Within rev-vdW-DF2//r2SCAN+rVV10, the etch step (*O)2Si(OH)2 + HF(g) + H2O(g) → (*O)SiF(OH)2 + *OH + H2O(g) (HF breaking the Si-O back bond, with H2O as the proton's relay) on a-SiO2 with 4.1 OH/nm² (at a site where one Si atom starts bonded to O at 1.60, O at 1.63, O at 1.64, O at 1.64 Å, 1.45 nm² cell) (remark: not checked against measurements; a better way to the gas may need less; one patch of a glass that a learned potential made; one site of one small amorphous model; the surface is metastable, as it has a lower form) is found to have a desorption energy of the volatile product of 0.61 eV.